First-principles data

compound & case & method & remark & principal ²⁷Al hyperfine value (smallest in size) [MHz] & principal ²⁷Al hyperfine value (middle in size) [MHz] & principal ²⁷Al hyperfine value (largest in size) [MHz] \\
\hline
AlN & pair made of a Ca dopant on an Al site and an O dopant on a N site, charge +1, spin 1/2, about C1 symmetry, nucleus: Al with 4 N at 1.85 to 1.90 Å, 1.9 Å from the atom with the most spin & DFT-HSE06 & the isotropic part lacks core polarization & -26.2 & -28.4 & -29.2 \\